Calculated properties

Task: estimate the PBEsol ΔSCF on r²SCAN+rVV10 geometries result for an O atom (bonded to H and C, and to Cu of the surface) of intact adsorbed BuOH on pristine copper (111) substrate (adsorbed at an areal density of 1.14/nm²) (remark: not checked against measurements).
Answer: core-level O 1s binding-energy shift (relative to O bonded to H and C in gaseous BuOH, after adding the adsorbate-free surface's work function) -0.96 eV

Q: What does r2SCAN give for a V_O + NH complex near the a-Al2O3/a-In3GaZn2O8 interface (at a depth of 0.4 Å in amorphous In3GaZn2O8 from interface 1) (remark: one site in one model; not checked against measurements)?
A: The binding energy of NH at the defect relative to a free NH radical (positive if bound), same charge +1 before and after is 3.85 eV and the binding energy of NH at the defect relative to a free NH radical (positive if bound), same charge 0 before and after is 4.87 eV.

Q: What does r²SCAN+rVV10 give for one CO molecule in phosphosilicate glass with one P to eight Si (modelled as Si32P4O74) (at one cell's lowest site, centred 2.93 Å from the nearest atom of the undisturbed glass, closest contact C to O 2.82 Å) (remark: not checked against measurements; the glass is a bond-switching model)?
A: The incorporation energy E_inc (free-gas reference, negative means bound) is -0.29 eV and the zero-point vibrational energy (ZPVE) correction to the solution energy is 0.04 eV.

Task: estimate the transition-state theory on optB88-vdW//r²SCAN+rVV10 result for the reaction OH* + BuSH → SBu* + H2O (BuSH = butanethiol) on hydroxylated α-cristobalite SiO2(101) (4.9 single silanols/nm²) (1.63 nm² supercell, gas pressure 10 Pa) (remark: r2SCAN+rVV10 missed its lab check on sticking probabilities).
Answer: log10 of the net rate per site in s⁻¹ at 150 °C, ignoring competing reactions -10.7, log10 of the net rate per site in s⁻¹ at 250 °C, ignoring competing reactions -9.0, log10 of the net rate per site in s⁻¹ at 350 °C, ignoring competing reactions -7.8 and log10 of the net rate per site in s⁻¹ at 450 °C, ignoring competing reactions -6.9

Task: estimate the PBEsol on r²SCAN+rVV10 geometries result for a shorted capacitor of tetragonal (P4mm) PbTiO3 (001) between Pt(001) electrodes (17 cation planes thick, ending in PbO, fcc Pt strained to fit the film, abrupt single-domain model, with Ca in place of all the outermost cations at its top interface, polarized toward the top interface) (remark: not checked against measurements; carriers spilled into the film in r2SCAN+rVV10, so barriers and fields reflect a pinned band edge, not the interface).
Answer: change in conduction band offset at the top electrode relative to the stoichiometric interface -1.08 eV

Q: What does LAK on r²SCAN geometries give for hafnium-doped β-Ga2O3 (C2/m) at a doping level of 9.5×10²⁰ cm⁻³ (2.5% of the gallium sites) (periodically repeated neutral dopants, site with 6 O neighbors, r2SCAN lattice constants of the pristine host, no SOC) (remark: not checked against measurements)?
A: The dopant-induced VB edge shift (host-core reference) is -0.039 eV, the fraction of spectral weight preserved at the valence band edge is 96 %, the hafnium character of the valence band edge is 0.0 %, the CBM shift upon doping, with host-core alignment is 0.032 eV, the retained spectral weight at the conduction band minimum (CBM) is 98 % and the Hf-projected weight of the conduction-band edge is 0.7 %.

Q: What does scalar-relativistic ωB97M-V give for an isolated pair of neutral K and Sc atoms (lowest electronic state found, classical scattering by the repulsive part of the potential, by centre-of-mass energy) (remark: not checked against measurements)?
A: The transport cross section at 100 eV is 3.62 Å², the transport cross section at 300 eV is 2.01 Å², the transport cross section at 1000 eV is 0.956 Å² and the transport cross section at 3000 eV is 0.426 Å².

Task: estimate the LDA on r²SCAN+rVV10 geometries result for Be in place of Ga at the 180° domain wall on (10-10) in wurtzite GaN (the zigzag inversion boundary IDB*, charge -1, one defect per 99 Å² of wall) (remark: not checked against measurements; uncorrected for its images' field, which can attract the wall).
Answer: defect binding energy at the domain wall, where positive values favour binding 0.138 eV and abs(ΔE) between the two domains 0.000 eV

Task: estimate the rev-vdW-DF2 result for Mo-site Fe in free-standing 2H-MoSe2 single layer.
Answer: stable charge state at midgap Fermi level 0.00 e

Q: What does RPBE on r²SCAN+rVV10 geometries give for a tetragonal BaTiO3(001) film (space group P4mm) between two short-circuited RuO2-terminated SrRuO3(001) electrodes (17 cation planes thick, ending in BaO, cubic perovskite SrRuO3 strained to fit the film, abrupt single-domain model, with Ca in place of all the outermost cations at its top interface, at the bottom electrode) (remark: the same calculation in r2SCAN+rVV10 missed its lab check; sensitive to spin; a band edge may be pinned at the Fermi level; a band edge is near the Fermi level in r2SCAN+rVV10, so carriers may spill into the film; includes any change in the interface's bonding)?
A: The electron barrier change ΔΦn upon polarization switching (away from the electrode minus toward it) is 0.75 eV.

Task: estimate the RPBE//rev-vdW-DF2 result for CH3OH* → CH3O* + H* on ethylbenzene-precovered Ru(0001) (1.3 molecules/nm²) (1.59 nm² cell, PhEt: ethylbenzene) (remark: any barrier to entering the layer is left out).
Answer: energy of the activated complex relative to the reactant in the gas phase 0.76 eV

Q: What does r²SCAN+rVV10 give for the 5-cation-layer free-standing (111) slab of cubic P-43m ZrO2 (after replacement of 2 O with 2 NH per 45 Å² on each of the two surfaces) (remark: not checked against measurements; the film left that phase as it relaxed, and what it became depends on the search)?
A: The interlayer relaxation between cation layers 1 and 2 relative to the bulk (numbered from the surface, averaged over both faces) is -0.6 % and the interlayer relaxation between cation layers 2 and 3 relative to the bulk (numbered from the surface, averaged over both faces) is 0.6 %.